Zn_Hf defect near the interface between amorphous HfO$_{2}$ and the amorphous In$_{3}$GaZn$_{2}$O$_{8}$ beneath it, site in the amorphous HfO$_{2}$ film, 1.7 Å off interface 2, CN = 6 (O) / HSE06 (remark: one site in one model; a metastable level; not converged with the cell's size; this method missed its lab check) / (-1/-2) charge transition level above the VBM of amorphous In$_{3}$GaZn$_{2}$O$_{8}$ 1.38 eV / separation between the amorphous In$_{3}$GaZn$_{2}$O$_{8}$ conduction-band edge and the -1/-2 trap level, E$_{C}$ − E$_{t}$ 0.88 eV / (-1/-2) charge transition level above the VBM of amorphous HfO$_{2}$ 1.33 eV / separation between the amorphous HfO$_{2}$ conduction-band edge and the -1/-2 trap level, E$_{C}$ − E$_{t}$ 4.22 eV
hydroxylated α-cristobalite SiO$_{2}$(101) (single silanols, 4.9 OH/nm²), band of the bend of OH bonded to Hf and Si (mixed with the Si-O stretch of OH bonded to Si; bend of OH bonded to Si; the higher in wavenumber of 2 such; 2 modes per cell) at the reacting site before the step Hf-O-H* + HfCl4 → Hf-O-HfCl3* + HCl (earlier: HfCl4 binds at O-H and loses Cl as HCl, then H2O replaces the grafted group's Cl with OH, releasing HCl (three times)), slab model with a cell area of 1.6 nm² / r2SCAN+rVV10 (remark: not checked against measurements) / absolute IR intensity A per cell (E-field perpendicular to the surface) 34 km/mol
Bi_6 cluster on the clean TaC(100) surface, lowest-energy geometry found, no chemical reaction with the support / PBEsol (remark: the same calculation in r2SCAN+rVV10 missed its lab check) / binding energy per atom relative to isolated adatoms (positive = bound) -0.15 eV / dissociation energy for loss of one atom as an isolated adatom -0.22 eV / average binding energy per atom of the supported cluster, free-atom reference (positive = bound) 3.07 eV / energy to split into supported clusters of 4 and 2 atoms 0.20 eV / energy to split into supported clusters of 3 and 3 atoms 0.65 eV
WO$_{3}$(001) (monoclinic, clean surface), band of the symmetric Hf-Cl stretch of Cl bonded to Hf (one mode per cell) at the reacting site after the step HfCl4 → HfCl3* + Cl*, slab model with a cell area of 1.1 nm² / rev-vdW-DF2 (remark: the product may have lower forms) / ⟨d⟩ of the stretching bonds 2.308 Å